{"compound": "a-SiO2 with a surface OH coverage of 4.1 per nm²", "system": "reaction O-H* + HfCp(OMe)3 → O-Hf(C5H5)(OMe)2* + MeOH (HfCp(OMe)3 = (cyclopentadienyl)trimethoxohafnium) at a full inhibitor layer of bis(dimethylamino)dimethylsilane (bound by SiMe2(NMe2)2 + H* → SiC4H12N* + C2H7N; 2.1 per nm²), surface cell area 1.45 nm², p = 10 Pa", "method": "transition-state theory on optB88-vdW//r2SCAN+rVV10", "remark": "not checked against measurements; one patch of a glass that a learned potential made; the slab has a lower form; with estimated vibrations", "common logarithm of the net per-site reaction rate in s⁻¹ at 150 °C, competition from other reactions ignored": -2.9, "common logarithm of the net per-site reaction rate in s⁻¹ at 250 °C, competition from other reactions ignored": -3.5, "common logarithm of the net per-site reaction rate in s⁻¹ at 350 °C, competition from other reactions ignored": -3.9}
{"compound": "beta-gallium(III) oxide", "system": "vacancy–fluorine complex (Va_Ga–F_O), most stable geometry for each charge state", "method": "DD-r2SCAN", "remark": "not checked against measurements", "lowest principal value of the force dipole tensor at defect charge q = -2, Fermi level at the top of the valence band (positive when it dilates the crystal) [eV]": -15.5, "intermediate principal value of the force dipole tensor (elastic dipole, positive for dilation of the crystal) in the -2 charge state, E_F at the valence band top [eV]": 3.4, "largest principal value of the elastic dipole tensor in charge state -2 with the Fermi level at the VBM (positive for lattice expansion) [eV]": 6.2}
{"compound": "clean RuAl(110) surface", "system": "surface Ru atom (bonded to 6 Al and 4 Ru, and to O and C of the adsorbate; 0.1 Å above the adsorbate-free surface's top heavy atom) beside reacted Co(CO)3(NO) (split into C2CoNO3 (on Al and Ru) and CO (on Ru)), adsorbed at a surface density of 1.00 × 10¹⁴ per cm²", "method": "r2SCAN ΔSCF on r2SCAN+rVV10 geometries", "remark": "its lab check passed, but had no case like this; other products may be lower", "Ru 3d5/2 core-level shift with respect to the substrate line [eV]": 0.10, "Ru 3d5/2 CLS in the initial-state approximation, relative to the substrate peak [eV]": 0.22, "Ru 3d5/2 final-state shift vs. the substrate line [eV]": -0.12}
{"compound": "pair of neutral La and Hg atoms in vacuum", "system": "lowest-lying state found, central collision (b = 0), energy in the centre-of-mass frame", "method": "scalar-relativistic MP2", "remark": "not checked against measurements", "closest-approach distance at 1000 eV [angstrom]": 0.785, "closest-approach distance at 3000 eV [angstrom]": 0.578}
{"compound": "Ni-site Si at the (111) twin boundary in NiSi (MnP structure type)", "system": "areal concentration: one antisite defect in every 1.14 nm²", "method": "GGA-PBEsol", "remark": "not checked against measurements; the cut leaves faces that lie above the crystal's plain ones", "Rice-Wang Δ(2γ_int) per antisite atom, negative if embrittling, with the antisite atom at its most stable site on either fracture surface [eV]": -1.63}
{"compound": "hydroxylated monoclinic HfO2(-111), with 2.3 terminal OH and 2.3 bridging OH per nm²", "system": "surface Hf atom (bonded to 7 O; 1.6 Å below the adsorbate-free surface's top heavy atom) beside intact adsorbed aniline, coverage 0.76 per nm²", "method": "HSE06 ΔSCF on r2SCAN+rVV10 geometries", "remark": "its lab check passed, but had no case like this; less sure for a transition metal in a compound", "Hf 4f7/2 core-level shift with respect to the substrate line [eV]": 0.32}
{"compound": "gas-phase reaction ZnH(OEt) → ZnH + OEt", "method": "a collision-limit estimate on ωB97M-V//PBE0-D3(BJ)", "remark": "not checked against measurements; unsure, as CCSD(T) disagrees", "log10 k_∞ (s⁻¹), upper bound, 200 °C": -21.7, "log10 k_∞ (s⁻¹), upper bound, 300 °C": -14.8, "log10 k_∞ (s⁻¹), upper bound, 400 °C": -9.9}
{"compound": "interstitial H in amorphous In-Ga-Zn oxide (In:Ga:Zn = 2:1:1)", "system": "171-atom sample no. 1, Fermi level at the conduction band minimum, against ½H2", "method": "HISS", "remark": "a learned potential made the glass; the activation energy is too high, to judge by measurements", "formation energy of the most stable site plus percolation barrier for migration, charge +1 [eV]": 0.51}
{"compound": "lone Fe atom on a substrate-free pristine 1T-HfS2 single layer", "method": "RPBE on r2SCAN+rVV10 geometries", "remark": "the same calculation in r2SCAN+rVV10 missed its lab check; may not be converged", "transition-state energy for penetration relative to the free atom [eV]": -0.26}
{"compound": "B33 TiNi", "space_group": "Cmcm", "system": "axes a < c < b", "method": "RPBE + Boltzmann transport with electron-phonon scattering", "remark": "the same calculation in r2SCAN missed its lab check on Hall coefficients for a constant mean free path", "low-field ordinary Hall constant at 295 K for a field applied along the a direction (positive if hole-like) [×10⁻¹⁰ m³/C]": -8.32, "295 K ordinary Hall coeff. (low field, B along b, − for electrons, + for holes) [×10⁻¹⁰ m³/C]": 0.112, "low-field ordinary Hall coeff. (295 K, B ∥ c, n-type negative) [×10⁻¹⁰ m³/C]": -4.89, "295 K ordinary Hall coeff. (low field, avg. over directions, − for electrons, + for holes) [×10⁻¹⁰ m³/C]": -4.37, "295 K Hall mobility calculated from directional means (phonon scattering only) [cm²/(V s)]": 12}
{"compound": "gas-phase reaction GaH2Br → GaHBr + H", "method": "a collision-limit estimate on ωB97M-V//PBE0-D3(BJ)", "remark": "not checked against measurements", "log10 k_∞ (s⁻¹), upper bound, 200 °C": -18.9, "log10 k_∞ (s⁻¹), upper bound, 300 °C": -12.6, "log10 k_∞ (s⁻¹), upper bound, 400 °C": -8.2}
{"compound": "clean TiN(100) surface", "system": "N atom (in C2H6N; bonded to 2 C, and to Ti of the surface) of the adsorbed product of the step SiMe2(NMe2)2 → SiMe2(NMe2)* + NMe2*, adsorbed at a surface density of 0.86 × 10¹⁴ per cm²", "method": "r2SCAN ΔSCF on r2SCAN+rVV10 geometries", "remark": "its lab check passed, but had no case like this; the product may have lower forms", "N 1s core-level binding energy relative to E_F (calibrated against one experimental peak) [eV]": 397.85, "N 1s core-level shift with respect to the substrate line [eV]": 0.63, "N 1s CLS in the initial-state approximation, relative to the substrate peak [eV]": -0.35, "N 1s final-state shift vs. the substrate line [eV]": 0.98}
{"compound": "Cu_6/TiO2(110) (rutile, clean surface)", "system": "most stable configuration found, no reaction with the surface", "method": "rev-vdW-DF2", "remark": "the same calculation in r2SCAN+rVV10 missed its lab check; depends on the slab's thickness", "energy released per atom when isolated adatoms aggregate into the cluster (positive if exothermic) [eV]": 0.65, "detachment energy of one atom to an isolated adatom [eV]": 0.58, "energy per atom relative to the bulk metal [eV]": 1.12, "E_b/n relative to isolated gas-phase atoms (positive = bound) [eV]": 2.48, "ΔE of fission into supported clusters of size 4 and 2 [eV]": 1.35, "ΔE of fission into supported clusters of size 3 and 3 [eV]": 1.13}
{"compound": "pair of neutral Br and Lu atoms in vacuum", "system": "spin-polarized (unrestricted), lowest state found", "method": "scalar-relativistic PBE0", "remark": "unlike r2SCAN's", "net number of unpaired electrons at 1 Å": 2}
{"compound": "gas-phase dissociative electron attachment e⁻ + MoCp2(NH2) → MoCp(NH2)⁻ + Cp", "method": "ωB97M-V//ωB97X-D3(BJ)", "remark": "not checked against measurements", "minimum energy thermochemically required for the reaction at 0 K [eV]": 3.14}
{"compound": "Ni in place of one Ta atom 1.2 Å below the Si-terminated TaSi2(10-12) surface", "method": "BEEF-vdW on rescaled rev-vdW-DF2 geometries", "remark": "the same calculation in rev-vdW-DF2 missed its lab check on pure metals", "E_sub (Ni replacing Ta, vs. solid Ta and FM solid Ni) [eV]": 0.85, "ΔE_seg (this site minus the equivalent site at 4.2 Å depth) [eV]": -1.51}